First-principles data

crystal	system	theory	remark	core-level In 3d binding-energy shift (relative to the same site in the perfect crystal) [eV]	core-level In 3d binding-energy shift (relative to the mean over In's sites in the perfect crystal) [eV]	initial-state part of the In 3d shift (relative to the same site in the perfect crystal) [eV]	final-state (screening) part of the In 3d shift (relative to the same site in the perfect crystal) [eV]
c-In2O3	W_In-O_i, charge +3, on the In site with 6 O at 2.13 to 2.23 Å, atom: In with 6 O at 2.08 to 2.39 Å, 3.4 Å from the defect	r2SCAN ΔSCF	such values missed their lab check, which had only other elements	1.27	1.28	1.30	-0.03